TiSeS [Pmn21], (001) surface by r2SCAN+rVV10 -> surface energy 0.17 J/m²
Ag2SiSe3 [Imm2], (010) surface by r²SCAN -> surface energy 0.17 J/m²